Simulation summary

compound & symmetry & case & method & result \\
\hline
GaFrP & Immm & (100)-oriented surface, 7.7 Å slab & DFT-r2SCAN & conduction band minimum below the vacuum level 2.32 eV \\
Fe2Si & P-3m1 & (11-20)-oriented surface, 3.9 Å slab & DFT-PBEsol & workfunction 4.80 eV \\
Ga2Cu2ScCa & P-3m1 & (11-20)-oriented surface, 6.4 Å slab & vdW-DF & theoretical VBM–CBM gap 0.00 eV \\
CrHfP & P-62m & (10-10)-oriented surface, 11.4 Å slab & PBEsol+DMFT & largest screened d-shell local moment in the paramagnetic phase 2.328 μB; max. d-shell μ_inst 2.918 μB \\
ZnAu2PtBa6 & R3 & V_Au⁰ (next to 6 Ba and 1 Pt), periodic cell with 30 atoms & DFT-HSE06 & average DOS within approximately ±0.4 eV of the Fermi level 0.703 states/eV per atom \\
Ga4MgSr & P-6m2 & (11-20)-oriented surface, 6.6 Å slab & vdW-DF3-opt2 & average DOS within approximately ±0.2 eV of the Fermi level 0.496 states/eV per atom \\
AlCu2Ag & Pmmn & - & DFT-r2SCAN & unit-cell edge length a 4.307 Å; unit cell dimension b 5.375 Å; length of lattice vector c 4.700 Å; density ρ 7.995 g/cm3; average nearest-neighbor distance 2.604 Å; minimum atomic pair distance r_min 2.575 Å \\
Cu2WTi3 & P4/mmm & Pd_Cu, dopant: Pd, 6.25% & DFT-r2SCAN & average DOS within approximately ±0.4 eV of the Fermi level 1.072 states/eV per atom \\